DFT results

| Crystal | Space group | System | Functional | Remark | Directionally averaged hole effective mass (harmonic mean) [m_0] |
|---|---|---|---|---|---|
| C<sub>31</sub>H<sub>19</sub>N<sub>3</sub> | Cc | at 3 GPa | rVV10 | - | 2.425 |
| Cs<sub>4</sub>KCuO<sub>2</sub>S | P4/mmm | - | DFT-HSE06 | doubtful | 1.850 |
| Ga3AlTeSe3 | P3m1 | at 3 GPa | rev-vdW-DF2 | - | 0.163 |
| MgZn<sub>2</sub>Cl<sub>6</sub> | C2/m | - | rVV10 | doubtful | 1.506 |